First-principles data

compound  space group  system  functional  density of states within about 0.4 eV of the Fermi level [states/eV per atom]  spin polarisation near the Fermi level [%]  largest spin moment on one atom [μB]
LaNiO₂  P4/mmm  La-site Ce (CeLa), 1 in every 8 substituted  r2SCAN  0.197  58.76  0.900